* amorphous InGaZnO$_4$, O atom (bonded to 2 Ga and 1 Zn; 3.92 Å from the defect) at interstitial H (charge -1; as a hydroxyl; nearest metals Zn at 2.4 Å, Ga at 2.5 Å, Ga at 2.7 Å, Zn at 2.9 Å and Zn at 2.9 Å): r2SCAN (remark: such values missed their lab check; a learned potential made the glass; it may ionize in a larger cell; metals trap two of the electrons, and in HSE06 such forms are almost never as stable as charge +1) oxygen-17 quadrupolar coupling C_Q 4.49 MHz, asymmetry parameter of the nuclear quadrupole interaction 0.65